We ran r2SCAN on AgAlTe2 [I-42d] and found that its ε_elec from r2SCAN is 7.57. We ran r2SCAN on Al2Cu2Te3Se [C2] and found that its magnetization M is 0.00 μB/atom. When layered perovskite Sr2RuO4 [I4/mmm] is calculated with r2SCAN (remark: the magnetic order is undecided), the magnetization M is 0.29 μB/atom. When Zn2TeSe [P-4m2] is calculated with HSEsol, the magnetization M is 0.00 μB/atom.